{"compound": "Ca2BiF", "space_group": "P21/c", "system": "(001) surface, 13.8 Å film", "method": "r2SCAN+SOC", "remark": "doubtful: it includes the strain energy of another functional's geometry", "surface energy [J/m²]": 0.4}